r2SCAN with half a core hole run on amorphous InGaZnO4 of low density (4.75 g/cm³), O atom (neighbours Ga at 1.84 Å (which has 4 O), Zn at 2.02 Å (4 O), In at 2.09 Å (6 O)), defect-free, quenched sample 3, 1 eV broadening, energy scale calibrated to ZnO's measured peak (remark: such values missed their lab check; a learned potential made the glass) finished: onset of the O K-edge absorption (where the cross-section reaches 0.25 Mb) = 531.62 eV, centroid of the O K-edge absorption (over 528 to 548 eV) = 538.98 eV, peak energy of the O K-edge absorption (1st of 3 peaks) = 536.9 eV, peak energy of the O K-edge absorption (2nd of 3 peaks) = 544.5 eV, peak energy of the O K-edge absorption (3rd of 3 peaks) = 547.0 eV